Computed values

SevenNet-0 (machine-learned potential) predicts that CuSiTa (No. 194) has a softest optical mode frequency at q = 0 (negative if unstable) of -39.71 cm⁻¹.
SevenNet-l3i5 (machine-learned potential) predicts that ScCr2B6 (P6/mmm) has a softest optical mode frequency at q = 0 (negative if unstable) of -88.74 cm⁻¹.
r²SCAN predicts that PtRu (No. 123) has a softest optical mode frequency at q = 0 (negative if unstable) of 157.1 cm⁻¹.
HSE06+D3(BJ) gives C2F2O4Xe (No. 12) (under an applied pressure of 0.5 GPa) a softest optical mode frequency at q = 0 (negative if unstable) of 58.96 cm⁻¹.
MACE-MPA-0 (machine-learned potential) predicts that IrO6Ru2 (No. 164) has a softest optical mode frequency at q = 0 (negative if unstable) of 122.7 cm⁻¹.
HSE gives Ca2O6SZn (No. 148) a softest optical mode frequency at q = 0 (negative if unstable) of 91.76 cm⁻¹.
PET-OMAD-S (machine-learned potential) gives CuInLaSe2Te (No. 6) a softest optical mode frequency at q = 0 (negative if unstable) of 22.90 cm⁻¹.
PET-OMAD-S (machine-learned potential) gives Ge2NbSi4V2 (No. 42) a softest optical mode frequency at q = 0 (negative if unstable) of 122.7 cm⁻¹.
SevenNet-0 (machine-learned potential) predicts that F6TlU (No. 148) has a softest optical mode frequency at q = 0 (negative if unstable) of 24.91 cm⁻¹.
GGA-PBEsol predicts that MgO3Pt (No. 182) has a softest optical mode frequency at q = 0 (negative if unstable) of 140.1 cm⁻¹, an average high-frequency dielectric constant of 5.339, a mean long-wavelength refractive index of 2.311 and a birefringence (ne − no) of 0.592.
r²SCAN predicts that Al4Co2NiRu (No. 25) has a softest optical mode frequency at q = 0 (negative if unstable) of 141.0 cm⁻¹.
r²SCAN gives UIrGa5 (P4/mmm) (+1.5% uniaxial strain along [100], other dimensions held) a softest optical mode frequency at q = 0 (negative if unstable) of 97.47 cm⁻¹.